Simulation summary

ZnNi2Ge (space group Fm-3m) by RPA on RPBE's orbitals, for r²SCAN's lowest face -> RPA surface energy 1.29 J/m2